First-principles data

Fr2PdH6 in Fm-3m, neutral H vacancy, 36-atom cell, from the pure elements
functional: r2SCAN
formation energy: 0.90 eV

indium aluminum antimonide (InAl₄Sb₅) in Imm2
functional: GW (G0W0@r²SCAN)
calculated band gap: 1.69 eV

molybdenum tin selenide (Mo₂SnSe₆) in Cm
functional: r²SCAN+rVV10
lattice constant a: 13.02 Å
lattice constant b: 3.423 Å
lattice constant c: 10.35 Å

PbSn₃SeS₃ in Cm
functional: SOGGA
electron effective mass: 0.20 electron masses

RuAl2 in I4/mmm, As substituting for Ru, 1 in 9
functional: mBEEF
calculated gap between filled and empty levels: 0.000 eV

W-Mn-Pd compound WMnPd₁₄ in P4/mmm, neutral tungsten on the palladium site (site 4 of 5), 32-atom supercell, elemental reference states
functional: PBEsol
formation energy: 0.05 eV

niobium molybdenum tungsten selenide (Nb₂MoWSe₈) in Pm
functional: vdW-DF2
density of states within about 0.4 eV of the Fermi level: 0.420 states/eV per atom

Ti-Co-Ni-Zn compound TiCoNiZn in F4̄3m
functional: HISS
density of states within about 0.2 eV of the Fermi level: 0.622 states/eV per atom
mean Fermi velocity: 3.956 10⁵ m/s